Task: estimate the PBEsol ΔSCF on r2SCAN+rVV10 geometries result for an O atom (bonded to C, and to La of the surface; accepting an H bond from O) of intact adsorbed HCOOH on hydroxylated hexagonal La2O3(0001), with 10.0 OH per nm² (coverage 0.83 per nm²) (remark: its lab check passed, but had no case like this; one of several forms of this termination; the surface is metastable, as it has a lower form; at best metastable, as a reacted form is lower; a bond of the surface opens; a little less sure, as it converged slowly).
Answer: O 1s core ionization energy (relative to the vacuum level of the surface with no adsorbate, calibrated using one experimental peak) 534.54 eV

Task: estimate the r2SCAN ΔSCF on r2SCAN+rVV10 geometries result for a surface O atom (bonded to 2 Hf, and to Zn of the adsorbate; 1.0 Å below the adsorbate-free surface's top heavy atom) beside the adsorbed product of the step O-H* + ZnEt2 → O-ZnEt* + C2H6 on a-HfO2 (6.7 OH/nm²) (adsorbed at an areal density of 0.84/nm²) (remark: its lab check passed, but had no case like this; one small patch, and a learned potential made the glass; the product may have lower forms).
Answer: O 1s core ionization energy (relative to the vacuum level of the surface with no adsorbate, calibrated using one experimental peak) 534.55 eV, O 1s BE shift from the substrate signal 0.20 eV, O 1s core-level shift excluding final-state screening, relative to the same line of the substrate -0.01 eV and O 1s final-state shift vs. the substrate line 0.21 eV

Task: estimate the HSE06 ΔSCF on r2SCAN+rVV10 geometries result for an O atom (in C5HCuF6O2; bonded to C and Cu; one of 2 alike) of the adsorbed product of the step Si-H* + Cu(hfac)2 → Si-Cu(hfac)* + Hhfac on dimerized Si(100) (2×1) with a monolayer of H, one on each dimer atom (adsorbed at an areal density of 0.85/nm²) (remark: its lab check passed, but had no case like this; the product may have lower forms; less sure, as electrons probably drifted into a level that the hole pulls down).
Answer: O 1s core ionization energy (relative to the vacuum level of the surface with no adsorbate, calibrated using one experimental peak) 536.17 eV

Q: What does HSE06 ΔSCF on r2SCAN+rVV10 geometries give for a surface O atom (bonded to 3 Al, and to Hf of the adsorbate; 1.2 Å below the adsorbate-free surface's top heavy atom) beside intact adsorbed HfCl4 on hydroxylated α-Al2O3(1-102) (4.1 terminal OH/nm², 4.1 bridging OH/nm²) (adsorbed at an areal density of 0.82/nm²) (remark: its lab check passed, but had no case like this; a bond of the surface opens)?
A: The O 1s core ionization energy (relative to the vacuum level of the surface with no adsorbate, calibrated using one experimental peak) is 535.55 eV and the O 1s BE shift from the substrate signal is -0.21 eV.

Q: What does HSE06 ΔSCF on r2SCAN+rVV10 geometries give for a surface O atom (bonded to H and Zr, and to Si of the adsorbate; 0.9 Å above the adsorbate-free surface's top heavy atom) beside intact adsorbed Si(nPr)Cl3 on hydroxylated m-ZrO2(-111) at a bridging OH coverage of 4.5 nm⁻² (adsorbed at an areal density of 0.75/nm²) (remark: its lab check passed, but had no case like this; partly dissociated, with a bond stretched by over 18%; at best metastable, as a reacted form is lower; a bond of the surface opens)?
A: The O 1s core ionization energy (relative to the vacuum level of the surface with no adsorbate, calibrated using one experimental peak) is 537.20 eV and the O 1s BE shift from the substrate signal is 2.56 eV.

Task: estimate the HSE06 ΔSCF on r2SCAN+rVV10 geometries result for a surface O atom (bonded to Si, and to Sb of the adsorbate; 0.3 Å below the adsorbate-free surface's top heavy atom) beside the adsorbed product of the step O-SbCl2* + Te(SiMe3)2 → O-SbCl(Te(SiMe3))* + SiMe3Cl (earlier: SbCl3 binds at O-H and loses Cl as HCl) on OH-terminated α-cristobalite SiO2(101) bearing 4.9 single Si–OH groups per square nanometer (adsorbed at an areal density of 0.61/nm²) (remark: its lab check passed, but had no case like this; the product may have lower forms; less sure, as electrons probably drifted into a level that the hole pulls down).
Answer: O 1s core ionization energy (relative to the vacuum level of the surface with no adsorbate, calibrated using one experimental peak) 536.63 eV and O 1s BE shift from the substrate signal -1.33 eV

Task: estimate the HSE06 ΔSCF on r2SCAN+rVV10 geometries result for an O atom (in C2H4O; bonded to C, and to Ti of the surface) of reacted MeCHO (turned into C2H5O2 (with OH from the slab, on Ti)) on hydroxylated anatase TiO2(001) surface (4.7 terminal OH/nm²) (adsorbed at an areal density of 0.78/nm²) (remark: the real surface's full reconstruction is left out; other products may be lower).
Answer: O 1s core ionization energy (relative to the vacuum level of the surface with no adsorbate, calibrated using one experimental peak) 536.53 eV and O 1s BE shift from the substrate signal 0.78 eV

Q: What does HSE06 ΔSCF on r2SCAN+rVV10 geometries give for a surface O atom (bonded to 2 H and Zn; donating 2 H bonds to O; 0.5 Å above the adsorbate-free surface's top heavy atom) beside reacted SiHMe3 (split into C3H9Si (on O) and H (on Zn)) on (0001) face of wurtzite-structure ZnO after hydroxylation, carrying 5.6 OH bridges per nm² (adsorbed at an areal density of 0.92/nm²) (remark: its lab check passed, but had no case like this; the slab has an unscreened polarization field; the slab's own field lowers the top's lines by roughly 0.2 eV against the substrate's; other products may be lower)?
A: The O 1s core ionization energy (relative to the vacuum level of the surface with no adsorbate, calibrated using one experimental peak) is 536.08 eV and the O 1s BE shift from the substrate signal is 2.97 eV.

Q: What does HSE06 ΔSCF on r2SCAN+rVV10 geometries give for a surface O atom (bonded to Ga and In, and to Ti of the adsorbate; 0.4 Å below the adsorbate-free surface's top heavy atom) beside the adsorbed product of the step O-Ti(NMe2)3* + H2O → O-Ti(NMe2)2(OH)* + HNMe2 (earlier: Ti(NMe2)4 binds at O-H and loses NMe2 as HNMe2) on a-InGaZnO4 (6.9 OH/nm²) (adsorbed at an areal density of 0.86/nm²) (remark: its lab check passed, but had no case like this; one small patch, and a learned potential made the glass; the surface is metastable, as it has a lower form; the product may have lower forms)?
A: The O 1s core ionization energy (relative to the vacuum level of the surface with no adsorbate, calibrated using one experimental peak) is 534.64 eV and the O 1s BE shift from the substrate signal is 0.11 eV.

Task: estimate the PBEsol ΔSCF on r2SCAN+rVV10 geometries result for a surface O atom (bonded to H and Ga, and to Al of the adsorbate; donating an H bond to O; level with the adsorbate-free surface's top heavy atom; one of 2 alike) beside the adsorbed product of the step O-H* + AlMe3 → O-AlMe2* + CH4 on GaN(0001) with 75% OH and 25% H2O on the top-layer Ga sites (adsorbed at an areal density of 0.95/nm²) (remark: its lab check passed, but had no case like this; the slab has an unscreened polarization field; the surface is metastable, as it has a lower form; the slab's own field lowers the top's lines by roughly 0.2 eV against the substrate's; the product may have lower forms).
Answer: O 1s core ionization energy (relative to the vacuum level of the surface with no adsorbate, calibrated using one experimental peak) 536.91 eV

Q: What does PBEsol ΔSCF on r2SCAN geometries give for an O atom (bonded to 1 W at 1.94 Å and 2 Zr at 2.13 to 2.18 Å; 3.2 Å from the defect's centre; 2.0 Å into the orthorhombic Hf0.5Zr0.5O2 from the electrode's outer plane that the polarization points towards) at interstitial N (in the electrode's outer plane that the polarization points towards) in a stack of orthorhombic Hf0.5Zr0.5O2 between W(001) electrodes with 6.0 more O per nm² (remark: atoms' shifts narrowly missed their lab check; one small model of the interface; the stack has a lower, rebuilt form; atoms move off their sites; the oxide's binding energies are probably too high)?
A: The O 1s BE (vs. EF, calibrated to one measured line) is 530.95 eV.